DFT results

1. ZrTi$_2$C [P6$_3$/mmc]: r²SCAN formation energy -0.53 eV per atom